DFT results

Within DFT (PBEsol), Sn₃C₂Ge [I-4m2, no. 119] (-1% uniaxial strain along [110]) is found to have a strain energy E_s of 0.718 meV per atom and a stress along the uniaxial loading direction (positive for tension) of -0.952 GPa.
Within rigid-ion Morse (force field), Zn₂SnGeO₆ [R3, no. 146] (-1% biaxial strain in the (0001) plane) is found to have a strain energy E_s of 2.764 meV per atom and an average of the two in-plane principal stresses (tension taken as positive) of -4.289 GPa.
Within PET-OMat-S (machine-learned potential), B27 TiSi (-2.25% biaxial strain in the (001) plane) is found to have a strain energy E_s of 15.28 meV per atom and an average of the two in-plane principal stresses (tension taken as positive) of -7.505 GPa.
Within DFT (PBE), Ga₅As₃Sb₂ [R3m, no. 160] (-0.5% biaxial strain in the (0001) plane) is found to have a strain energy E_s of 0.574 meV per atom and an average of the two in-plane principal stresses (tension taken as positive) of -0.613 GPa.